DFT-r2SCAN predicts that a (103)-oriented surface of MgHgZn$_2$Se$_4$ (magnesium mercury zinc selenide) (I$\bar{4}$2m) has a surface energy σ of 0.5 J/m2.